## CuPd2WTe4 (P-42m), (001) surface, sites: 2
RPA, on RPBE's structures results
remark: relaxed again to a volume 12% larger than its try's
ΔE$_{ads}$ of CO at the RPA level: -0.36 eV

## Ca$_4$InO (021) (Cmcm, no. 63)
r2SCAN+rVV10 results
surface energy: 0.76 J m⁻²

## CsBe$_2$ScAl$_6$V$_2$O$_{18}$ (R$\bar{3}$m, no. 166)
r2SCAN results
formation enthalpy: -3.03 eV/atom

## α-cristobalite SiO$_2$
HSE06 results
calculated E$_g$: 7.52 eV
lab value: SiO2 (amorphous, fused silica): band gap 8.9 eV

## Ac$_3$TlO (Pm$\bar{3}$m, no. 221)
r2SCAN+rVV10 results
density: 10.17 g/cm^3
E$_{coh}$ per atom: 4.72 eV/atom
DOS at the Fermi level: 0.58 per eV per atom

## W$_2$B$_3$ (P6$_3$/mmc, no. 194)
r2SCAN results
net magnetic moment μ: 0.00 μ_B/atom

## Mg4BeGa6Al4Te20 (C2)
HSE06 results
calculated smallest valence-to-conduction band separation at the same k-point: 2.48 eV
calculated E$_g$^SOC: 2.03 eV

## Ba$_8$Ru$_7$O$_{24}$ (P$\bar{3}$m1, no. 164)
r2SCAN results
largest atom-resolved magnetic moment: 1.32 Bohr magnetons
μ$_{0M}$: 0.00 T
FM stabilisation energy against the most favourable competing order: -97.2 meV per magnetic atom